With r²SCAN, we obtain for a (11$\bar{2}$0)-oriented NaVO$_{3}$ surface (R3c) a surface energy of 0.75 J/m².

With r²SCAN, we obtain for a (100)-oriented C$_{2}$ON$_{2}$ surface (Pbcn) a surface energy of 0.42 J/m².

With r²SCAN, we obtain for a (021)-oriented K$_{5}$Te surface (Pmmn) a surface energy of 0.11 J/m².

With r²SCAN, we obtain for a (10$\bar{1}$2)-oriented Lu$_{5}$Zr$_{2}$TiN$_{8}$ surface (P$\bar{3}$m1) a surface energy of 1.84 J/m².

Calculations on the (112) surface of SrAg2Si2 (I4/mmm) with r²SCAN yield a surface energy of 0.89 J/m².

With r2SCAN+rVV10, we obtain for a (10$\bar{1}$0)-oriented 1T'''-MoS$_{2}$ surface a surface energy of 0.73 J/m².

With r²SCAN, we obtain for a (102)-oriented ScGeO surface (P4/nmm) a surface energy of 0.99 J/m².

Calculations on the (102) surface of V2MoSi (P42/mmc) with r²SCAN yield a surface energy of 2.76 J/m².